hybrid DFT (HSE06) predicts that Ir substituting for vanadium in ilmenite-type CuVO3 (R-3) (sublattice concentration 1/8) has a calculated widest gap in the density of states around E_F of 0.908 eV and a calculated energy gap between occupied and unoccupied states of 0.000 eV.
HISS gives BaLa2RuO6 (R-3) (remark: doubtful) a calculated widest gap in the density of states around E_F of 3.235 eV.
r2SCAN+D3(BJ)-ATM predicts that KSrRhH6 (F-43m) has a calculated widest gap in the density of states around E_F of 3.367 eV and a calculated energy gap between occupied and unoccupied states of 3.367 eV.
hybrid DFT (HSE06) gives Fr2AgInCl6 (Fm-3m) a calculated widest gap in the density of states around E_F of 2.454 eV and a calculated energy gap between occupied and unoccupied states of 2.454 eV.
DFT (r2SCAN) gives a neutral As vacancy (next to 2 Al, 1 Ga and 1 In) in InGa2AlAs4 (Pm) (32-atom cell) (remark: doubtful: the moment doesn't fit the electron count, so bands are partly filled on this k-mesh) a calculated widest gap in the density of states around E_F of 0.361 eV and a calculated energy gap between occupied and unoccupied states of 0.000 eV.
hybrid DFT (HSE06) gives a neutral Hg vacancy in K2HgSnSe4 (I-42m) (32-atom simulation cell) a calculated widest gap in the density of states around E_F of 1.524 eV, a calculated energy gap between occupied and unoccupied states of 0.779 eV, a M_tot per cell of 2 μ_B and a maximum site-projected spin moment of 0.338 μ_B. In experiments on undoped K2HgSnSe4 (tetragonal), the band gap is 2.01 eV.
hybrid DFT (HSE06) predicts that Ga4BAs5 (R3m) has a calculated widest gap in the density of states around E_F of 0.675 eV and a calculated energy gap between occupied and unoccupied states of 0.675 eV.
evGW@r2SCAN predicts that RbI3 (Pnma) has a calculated widest gap in the density of states around E_F of 4.317 eV and a calculated energy gap between occupied and unoccupied states of 4.317 eV.